First-principles data

compound & case & method & remark & bulk energy of the parent phase with respect to monoclinic P21/c bulk [meV per cation] \\
\hline
a free-standing (011) film of 8 cation layers cut from polar orthorhombic (Pca21) ZrO2 & polar axis c, with 2 × (F⁻ added on the positive face and O replaced by F on the negative face) per 38 Å² cell & PBEsol on r2SCAN+rVV10 geometries & not checked against measurements & 52.3 \\
unsupported (100) nanosheet comprising 4 cationic layers of orthorhombic Pca21-Hf$_{0.5}$Zr$_{0.5}$O$_2$ & c is the polar axis, cation planes alternate between Hf and Zr, equilibrium in-plane lattice, areas of the original cut, nothing adsorbed, face names follow the as-cut polarization & one-shot HSE06 on r2SCAN+rVV10 orbitals and geometries & not checked against measurements & 66.1 \\